First-principles data

AuAgIr8 (No. 10) by DFT (PBEsol) → lowest zone-center optical phonon frequency (negative if imaginary) 62.63 cm-1
Sc2YSb3 (No. 139) by r2SCAN meta-GGA → lowest zone-center optical phonon frequency (negative if imaginary) 58.81 cm-1
LuCuSn2 (P4/nmm) by PET-OMAD-S (machine-learned potential) → lowest zone-center optical phonon frequency (negative if imaginary) 45.96 cm-1
CoTi3Sn3SeS (No. 174) by MACE-MPA-0 (machine-learned potential) → lowest zone-center optical phonon frequency (negative if imaginary) -54.54 cm-1
CuPdHf (No. 107) by DFT (PBEsol) → lowest zone-center optical phonon frequency (negative if imaginary) 140.6 cm-1
CdUSr2O6 (No. 225) by MACE-MPA-0 (machine-learned potential) → lowest zone-center optical phonon frequency (negative if imaginary) -194.5 cm-1
MoTa4 (No. 166) by DFT (PBEsol) → lowest zone-center optical phonon frequency (negative if imaginary) 127.3 cm-1
RhTiCoSe4 (No. 8) by PET-OMat-S (machine-learned potential) → lowest zone-center optical phonon frequency (negative if imaginary) 85.73 cm-1